{"compound": "tetragonal Ga4SnSb2Te", "space_group": "I-42m, No. 121", "method": "DFT-LDA", "remark": "without LO-TO splitting", "highest-frequency Γ mode without LO–TO splitting [cm⁻¹]": 241}